Calculated properties

hexagonal AlAgTi (space group P6_3/mmc, #194)
functional: WC
density of states within about 0.2 eV of the Fermi level: 0.968 states/eV per atom

B19 MoIr (space group Pmma)
functional: HSEsol
density of states within about 0.2 eV of the Fermi level: 0.544 states/eV per atom
mean Fermi velocity: 6.389 10⁵ m/s

orthorhombic Ag3Sb (space group Pmmn, #59), +1.5% biaxial strain in the (010) plane
functional: LDA (VWN)
density of states within about 0.2 eV of the Fermi level: 0.243 states/eV per atom

tetragonal Zn3Zr2Ti (space group P4/mmm, #123)
functional: HSE06
density of states within about 0.2 eV of the Fermi level: 0.220 states/eV per atom
shear modulus (Hill average): 56.11 GPa
Young's modulus (Hill average): 144.5 GPa
elastic constant C11: 151.8 GPa
elastic constant C12: 90.66 GPa
elastic constant C13: 96.45 GPa

tetragonal AlBaSr2 (space group P4mm, #99)
functional: AM05
density of states within about 0.2 eV of the Fermi level: 0.901 states/eV per atom
mean Fermi velocity: 2.923 10⁵ m/s

trigonal AlZnAu2Mg (space group P3m1, #156)
functional: HSE06
density of states within about 0.2 eV of the Fermi level: 0.207 states/eV per atom

trigonal Zr2La3N4 (space group P-3m1, #164)
functional: PBEsol
density of states within about 0.2 eV of the Fermi level: 0.427 states/eV per atom
elastic constant C11: 236.5 GPa
elastic constant C12: 40.00 GPa
elastic constant C13: 51.63 GPa
elastic constant C33: 126.8 GPa
elastic constant C44: -4.35 GPa

rhombohedral Zr2GeC (space group R3m, #160)
functional: HISS
density of states within about 0.2 eV of the Fermi level: 0.340 states/eV per atom
mean Fermi velocity: 6.830 10⁵ m/s
shear modulus (Hill average): 104.1 GPa
Young's modulus (Hill average): 255.6 GPa
elastic constant C11: 296.4 GPa
elastic constant C12: 81.39 GPa

AuPt2 (space group P-3m1)
functional: HSE06
density of states within about 0.2 eV of the Fermi level: 0.794 states/eV per atom
mean Fermi velocity: 6.914 10⁵ m/s

HfRuRhGa (space group F-43m), +4.5% biaxial strain in the (001) plane, other dimensions held
functional: PBEsol
density of states within about 0.2 eV of the Fermi level: 0.151 states/eV per atom
mean Fermi velocity: 3.974 10⁵ m/s
energy relative to the unstrained cell: 84.05 meV/atom
mean in-plane stress, positive in tension: 18.04 GPa

orthorhombic ZrTa2AsP2 (space group Amm2, #38)
functional: r2SCAN
density of states within about 0.2 eV of the Fermi level: 0.691 states/eV per atom
Drude plasma energy (mean over directions): 3.037 eV
resistivity times mean free path, ρλ (mean over directions): 17.42 10⁻¹⁶ Ω m²

L12 Pt3Mn (space group Pm-3m, #221), +2% biaxial strain in the (111) plane, other dimensions held
functional: PBEsol
density of states within about 0.2 eV of the Fermi level: 0.835 states/eV per atom
mean Fermi velocity: 3.977 10⁵ m/s
spin polarisation near the Fermi level: 25.47 %
largest spin moment on one atom: 3.849 μB
energy relative to the unstrained cell: 19.57 meV/atom
mean in-plane stress, positive in tension: 10.08 GPa
lab value: unstrained Pt3Mn (Pm-3m): ordered moment = 3.6 μB (for Mn)

hexagonal ordered NbAs0.4P0.6 (space group P-6m2, #187)
functional: r2SCAN+SOC
density of states within about 0.2 eV of the Fermi level: 0.209 states/eV per atom

cubic CuRhScSi (space group F-43m, #216), on the lattice of ScRhCuAl
functional: LAK
density of states within about 0.2 eV of the Fermi level: 0.524 states/eV per atom
mean Fermi velocity: 4.445 10⁵ m/s

tetragonal Au6PdIn (space group I4/mmm, #139)
functional: WC
density of states within about 0.2 eV of the Fermi level: 0.308 states/eV per atom

rhombohedral Au2Mo3Ti3 (space group R32, #155)
functional: rev-vdW-DF2
density of states within about 0.2 eV of the Fermi level: 1.025 states/eV per atom